According to DFT (r2SCAN), Ba3VO5 (P4/ncc) (remark: the magnetic order is undecided) has a magnetic moment per atom of 0.00 μB/atom.

At the DFT (r2SCAN) level, NaTaN2 (Pna21) shows a magnetic moment per atom of 0.00 μB/atom.